Simulation summary

Calculations on CaCuSi2 (calcium copper silicide) [Cmcm, no. 63] with r²SCAN yield a mass density of 3.80 g cm⁻³.
Calculations on La2InGa2 [C2/m] with r²SCAN yield a smallest gallium–gallium separation d_min of 2.67 Å, a shortest In–Ga distance of 2.79 Å and a shortest La–Ga distance of 3.18 Å.